First-principles data

compound; case; functional; remark; ΔE_elec (doublet − quartet) [eV]
gaseous Ni(OH)(iPr-amd)⁺; quartet, cation of: (N,N'-diisopropylacetamidinato)(hydroxo)nickel; PBE0-D3(BJ)//ωB97X-D3(BJ); "the doublet is spin-contaminated, so the true gap may differ much; a ground state's spin is unsure"; 0.09